formula, system, theory, remark, result
H₃O⁺-assisted cleavage of the Si–O bond by HF in water for the SiF₃-OSiF₃ cluster model of SiO₂, "extra explicit H2O: 3, etchant: 1 mol/L, preassociated, mechanism: associative", ωB97M-V/SMD//B3LYP-D4, "this method missed its lab check; rough, as its top isn't a saddle", largest free energy barrier at 25 °C measured from the reactants or any preceding minimum 31.9 kJ/mol; common logarithm of the transition-state theory (TST) rate per bond per second with 1 molar pre-associated etchant at 25 °C 7.2
surface reaction RhF_ad → Rh_ad + F_ad on B/Rh(111) (B precoverage 23.8 atoms nm⁻²), slab area 1.01 × 10⁻¹⁴ cm² per cell, rev-vdW-DF2, this method missed its lab check on clean surfaces' barriers; the surface itself rearranges; the layer rearranges into a lower form than its reference; an adsorbed state may be short-lived; the layer has a lower arrangement that the search missed; the saddle has no imaginary mode on a rigid slab; counts from the reactant's rearranged layer, reverse barrier referenced to the products adsorbed separately 1.61 eV
amorphous In-Ga-Zn oxide (In:Ga:Zn = 4:2:3), "O atom (bonded to 4 In; to 3 In and 1 Zn without the defect; 3.96 Å from the defect) at an O vacancy holding two H (charge +2; as one H on metal and a hydroxyl; the missing O was bonded to 2 In and 2 Ga; nearest metals Ga at 1.8 Å, Ga at 2.2 Å, In at 2.4 Å, In at 2.5 Å and Zn at 3.5 Å)", LAK on r2SCAN geometries, such values missed their lab check; a learned potential made the glass, ¹⁷O quadrupole coupling constant (C_Q) -2.11 MHz
cubic yttrium sesquioxide, Taᵢ, DD-RSH-CAM, "a lower state may be missing; spin-orbit coupling matters here, and is left out; less sure for a partly filled d or f shell; the host's gap may be too wide; this method missed its lab check", (0/−) CTL above the VBM 6.23 eV; (0/−) CTL below the CBM 0.85 eV